Simulation summary

* zinc-blende SiGe (space group F-43m), Sn on Ge's site next to a vacancy of Si, an ordered alloy, charge +1, spin 1/2, about Cs symmetry: PBEsol on HSE06 geometries (remark: sensitive to the k-mesh) spin population summed over all Ge atoms 0.56 electrons, spin population summed over all Si atoms 0.42 electrons, spin population summed over all Sn atoms 0.01 electrons
* rutile GeO<sub>2</sub>, Os-on-Ge substitution (OsGe), charge 0, S = 1, approximately D2h symmetry: r2SCAN on HSE06 geometries spin population summed over all Ge atoms 0.01 electrons, spin population summed over all O atoms 0.60 electrons, spin population summed over all Os atoms 1.39 electrons